Calculated properties

Ba$_2$OI$_2$ (Ibam, orthorhombic) was studied in r2SCAN, where its high-frequency dielectric constant ε$_∞$ (r2SCAN) equals 3.72.
Within r2SCAN, Na$_4$WO$_5$ (P-1, triclinic) is found to have a high-frequency dielectric constant ε$_∞$ (r2SCAN) of 3.18.
Within r2SCAN, zinc rhodate spinel is found to have a high-frequency dielectric constant ε$_∞$ (r2SCAN) of 7.19.
Within r2SCAN, Pb$_5$Re$_2$O$_{12}$ (P-1, triclinic) is found to have a high-frequency dielectric constant ε$_∞$ (r2SCAN) of 4.44.
Cu$_2$ZrCl$_6$ (P-3, trigonal) was studied in r2SCAN, where its high-frequency dielectric constant ε$_∞$ (r2SCAN) equals 4.68.
Within r2SCAN, double perovskite Ba$_2$ScSbO$_6$ is found to have a high-frequency dielectric constant ε$_∞$ (r2SCAN) of 4.20.
Ba$_3$In$_2$N$_4$ (Pnna, orthorhombic) was studied in r2SCAN, where its high-frequency dielectric constant ε$_∞$ (r2SCAN) equals 6.71.
Within r2SCAN, TlPaO$_4$ (R-3m, rhombohedral) is found to have a high-frequency dielectric constant ε$_∞$ (r2SCAN) of 6.43.